Simulation summary

| crystal | system | functional | remark | energy of the transition state less that on the clean surface, both relative to the gas [eV] |
|---|---|---|---|---|
| elementary step RuO₄* → RuO₃* + O* on Si-covered Ru(0001) with 11.8 preadsorbed Si atoms per nm² | 1.02 nm² cell | RPBE//rev-vdW-DF2 | the layer has a lower arrangement that the search missed; the barrier may be too high, as the path starts above the reactants' lowest state; the saddle has no imaginary mode on a rigid slab; the surface itself rearranges; the layer rearranges into a lower form than its reference; the clean surface's value is doubtful | -4.08 |
| elementary step AlH(CH₃)₂* → AlH(CH₃)* + CH₃* over the Al termination of θ-CuAl₂(001) in the presence of 2.2 preadsorbed acac ligands per nm² | 1.83 nm² cell, acac: acetylacetonate | RPBE//rev-vdW-DF2 | the layer has a lower arrangement that the search missed; the surface itself rearranges; counts from the reactant's rearranged layer; the clean surface's cell may differ in width; the top lies below the separated reactants or products | 0.34 |
| SiClF* dissociation into SiCl* and F* on Si-terminated C54 TiSi₂(111) with 17.6 Si adatoms per nm² | 1.36 nm² cell | rev-vdW-DF2 | this method missed its lab check on clean surfaces' barriers; the layer has a lower arrangement that the search missed; the surface itself rearranges; the layer rearranges into a lower form than its reference; the search may have missed a lower arrangement of the layer | -0.72 |
| reaction Ni(PF3)4* → Ni(PF3)3* + PF3* on Al/Ni-terminated NiAl(110) precovered with 4.9 Al(CH3) per nm² | 1.64 nm² cell | optB88-vdW//rev-vdW-DF2 | the same calculation in rev-vdW-DF2 missed its lab check on clean surfaces' barriers; only an estimate, as no saddle converged; the clean surface's cell may differ in width | -0.76 |
| the reaction Ir(MeCp)(chd)* → Ir(chd)* + (MeCp)* on Ir(111) precovered with 5.0 O per nm² | 1.61 nm² cell, chd: 1,3-cyclohexadiene | RPBE//rev-vdW-DF2 | the barrier may be too high, as the path starts above the reactants' lowest state; the clean surface's value is doubtful; DFT didn't follow the whole path; it binds differently on the clean surface | -0.15 |
| the reaction RhCp(CO)2* → Rh(CO)2* + (Cp)* on Rh(111) precovered with 10.2 O per nm² | 1.57 nm² cell | r²SCAN+rVV10//rev-vdW-DF2 | the same calculation in rev-vdW-DF2 missed its lab check on clean surfaces' barriers; the barrier may be far too high, as the path may not begin at the reactant's lowest pose; DFT didn't follow the whole path; the slab's lower magnetic state isn't used; the clean surface's value is doubtful; it binds differently on the clean surface | 2.67 |
| the reaction CH3CH2I* → CH2CH2I* + H* on Mo(110) precovered with 2.7 CH2CHCH2 per nm² | 1.12 nm² cell | optB88-vdW//rev-vdW-DF2 | the same calculation in rev-vdW-DF2 missed its lab check on clean surfaces' barriers; the barrier may be too high, as the path starts above the reactants' lowest state; the clean surface's value is doubtful; the saddle is mainly another motion than the bond's breaking; further bonds break past the saddle | 0.51 |
| reaction H2* → 2 H* on Si-terminated tetragonal MoSi2(112) precovered with 12.1 Si per nm² | 1.24 nm² cell | optB88-vdW//rev-vdW-DF2 | the same calculation in rev-vdW-DF2 missed its lab check on clean surfaces' barriers; the surface itself rearranges; the layer rearranges into a lower form than its reference; it binds differently on the clean surface | -0.01 |
| surface reaction Si₃H₈(ads) → SiH₃SiH₂SiH₂(ads) + H(ads) on Ni/Si-terminated NiSi(111) with 2.6 Si adatoms per nm² | 1.16 nm² cell | r²SCAN+rVV10//rev-vdW-DF2 | the same calculation in rev-vdW-DF2 missed its lab check on clean surfaces' barriers; it binds differently on the clean surface | 0.76 |